First-principles data

Task: estimate the r2SCAN+rVV10 result for a surface O atom (bonded to Si, and to Ga of the adsorbate; 0.3 Å below the adsorbate-free surface's top heavy atom) beside the adsorbed product of the step O-GaCl2* + H → O-GaCl* + HCl (earlier: GaCl3 monomer binds at O-H and loses Cl as HCl) on silanol-terminated SiO2 (α-cristobalite, (101) face) with 4.9 single ≡Si–OH sites per nm² (0.61 nm⁻² coverage) (remark: the product may have lower forms).
Answer: bond length O-Si 1.60 Å and bond length O-Ga (to the adsorbate) 1.82 Å